Simulation summary

Formula & Symmetry & Case & Theory & Remark & Result \\
\hline
V$_2$Cr$_2$GaSnC$_2$ & P3m1 & 1 + 1 superlattice & DFT-r2SCAN & - & calculated electronic band gap 0.00 eV \\
CuGeAsS & R3m & - & DFT (LDA) & doubtful: it includes the strain energy of another functional's geometry & ΔE$_f$ -0.23 eV/atom \\
HfPdNiZn & F-43m & - & DFT-r2SCAN & - & density of electronic states g(E) within roughly 0.4 eV on either side of the Fermi level 0.585 states/eV per atom \\
Ti$_2$Pt$_3$ & Cmcm & - & r²SCAN-L & doubtful: it includes the strain energy of another functional's geometry & ΔE$_f$ -0.92 eV/atom \\